PBEsol run on TiSiC2 in No. 115 finished: stiffness matrix element C33 = 307.0 GPa, stiffness matrix element C44 = 63.59 GPa, Poisson's ratio (Hill) = 0.333, polycrystalline P-wave velocity = 8.975 km s⁻¹, S-wave velocity of the polycrystalline material = 4.490 km s⁻¹, Debye temperature ΘD from the average sound velocity = 662.5 K